Calculated properties

1. amorphous multicomponent oxide with In, Ga and Zn cations in a mole ratio of 2:1:1, O atom (bonded to 2 In and 1 Ga; 2.97 Å from the defect) at an O vacancy holding one H (charge -1; as H on metal; the missing O was bonded to 3 In and 1 Ga; nearest metals In at 1.8 Å, In at 2.4 Å, Ga at 2.6 Å, In at 3.5 Å and In at 3.6 Å): HSE06 on r2SCAN geometries (remark: such values missed their lab check; a learned potential made the glass; it may ionize in a larger cell; metals trap two of the electrons, and in HSE06 such forms are almost never as stable as charge +1; includes a lasting rearrangement of the glass) quadrupole coupling C_Q of ¹⁷O 5.30 MHz
2. amorphous In-Ga-Zn oxide (In:Ga:Zn = 5:1:3), O atom (bonded to 1 In, 1 Ga and 1 Zn; 2.44 Å from the defect) at interstitial H (charge +1; as a hydroxyl; nearest metals Zn at 2.3 Å, In at 2.6 Å, In at 2.7 Å, In at 2.7 Å and Zn at 3.0 Å): LAK on r2SCAN geometries (remark: such values missed their lab check; a learned potential made the glass) quadrupole coupling C_Q of ¹⁷O 4.35 MHz
3. gas-phase dissociative electron attachment e⁻ + Ga(NMe2) → Ga + NMe2⁻: B2GP-PLYP-D3(BJ)//ωB97X-D3(BJ) (remark: not checked against measurements) thermochemical threshold energy at 0 K 2.74 eV
4. low-density a-InGaZnO4 (ρ = 4.75 g/cm³), O atom (bonded to 1 In and 2 Zn; 2.81 Å from the defect) at an O vacancy (charge +2; the missing O was bonded to 3 In; nearest metals In at 2.4 Å, In at 2.6 Å, In at 2.9 Å, Zn at 3.1 Å and In at 4.0 Å): r2SCAN meta-GGA (remark: not checked against measurements; a learned potential made the glass; without the cell's charged background, about 0.2 eV higher per unit of positive charge; with the core hole its sign may differ) initial-state O 1s binding-energy shift (relative to its element's mean in the defect-free film) 0.42 eV, initial-state O 1s binding-energy shift (relative to the same atom without the defect) 0.66 eV